DFT results

- orthorhombic Sc6IrCo5 (No. 65): DFT (PBEsol) formation energy from the elements -0.5 eV atom⁻¹
- Au2Sn2Sb (Cmc21): HSE06 hybrid DFT N(E) within ~0.4 eV of EF 0.341 states/eV per atom